Computed values

- CeNi3 [P63/mmc], (10-11) surface, no spin: r2SCAN+rVV10 E_vac − E_F 3.89 eV
- Pt8Al (1 5 1) [#65]: r2SCAN E_vac − E_F 5.29 eV
- Nb5Co (1 1 1) [#65], spin polarization neglected: r2SCAN E_vac − E_F 3.95 eV
- Ac2Pd6Si (11-23) [#166]: r2SCAN E_vac − E_F 3.47 eV
- Ba2ScInSnO3 [P4/nmm], (101) surface: r2SCAN E_vac − E_F 2.95 eV
- KMoO3 (1 2 1) [#65]: r2SCAN E_vac − E_F 3.18 eV
- Ca5Pt3 (1 1 2) [#140]: r2SCAN E_vac − E_F 2.73 eV
- TaNb (2 1 2) [#131]: r2SCAN E_vac − E_F 3.76 eV
- IrBe4Al (1 1 0) [#216]: r2SCAN E_vac − E_F 4.67 eV
- In5Bi3O (1 1 0) [#140]: r2SCAN+rVV10 E_vac − E_F 4.03 eV
- Ta2WC3 (01-18) [#166]: r2SCAN E_vac − E_F 3.91 eV
- Ba3NTe [Cmcm], (110) surface: r2SCAN E_vac − E_F 2.23 eV
- Ta3NbNi2 (1 1 0) [#42], spin polarization neglected: r2SCAN E_vac − E_F 4.25 eV
- Nb4WReB4 (2 0 1) [#83]: r2SCAN E_vac − E_F 4.51 eV
- Lu6MgPt7 (07-72) [#148]: r2SCAN E_vac − E_F 3.44 eV
- VW4 (1 0 7) [#139]: r2SCAN E_vac − E_F 4.50 eV
- Ni2AlSi (3 3 1) [#225], spin polarization neglected: r2SCAN E_vac − E_F 4.87 eV
- Y5Pt2In4 (0 1 0) [#55]: r2SCAN E_vac − E_F 3.47 eV
- TiPd3Zn2 (0 0 1) [#10]: r2SCAN E_vac − E_F 4.48 eV
- V7Te10 (4 0 1) [#12]: r2SCAN+rVV10 E_vac − E_F 4.91 eV
- NiCuSb2 (1 2 0) [#58], spin polarization neglected: r2SCAN E_vac − E_F 4.47 eV
- LuAuAl2 (1 1 0) [#123]: PBEsol E_vac − E_F 3.70 eV
- BaSrSb (1 0 1) [#139]: r2SCAN+rVV10 E_vac − E_F 2.28 eV
- MgTi6Ru7 (10-10) [#148]: r2SCAN E_vac − E_F 4.14 eV
- Co2Ir3 (10-10) [#194]: r2SCAN E_vac − E_F 5.16 eV
- Pd2TaGa [Fm-3m], (111) surface: r2SCAN E_vac − E_F 4.87 eV
- BaCaLuSn2Se (0 0 1) [#59]: r2SCAN+rVV10 E_vac − E_F 1.53 eV
- B2 RuGa [Pm-3m], (211) surface: r2SCAN E_vac − E_F 4.61 eV
- Sc3Nb3Os8Sn2 (2 1 1) [#221]: r2SCAN+rVV10 E_vac − E_F 4.21 eV
- HfTa3 (3 1 0) [#225]: r2SCAN+rVV10 E_vac − E_F 3.82 eV
- TiSi (3 1 0) [#62]: r2SCAN E_vac − E_F 4.44 eV
- MgWN2 [P21/m], (10-1) surface: r2SCAN+rVV10 E_vac − E_F 3.54 eV